Computed values

clean Cu(100) surface, tetrakis(dimethylamido)hafnium adsorbed on a full inhibitor layer of aniline (bound by aniline → C6H6N* + ½ H2; 3.9 per nm²), less one molecule per cell,, 1.01 nm² supercell, gas pressure 10 Pa | transition-state theory on rev-vdW-DF2//r²SCAN+rVV10 (remark: not checked against measurements; with estimated vibrations) | log10 of the equilibrium fractional coverage by the intact molecule, ignoring reactions (250 °C) -7.1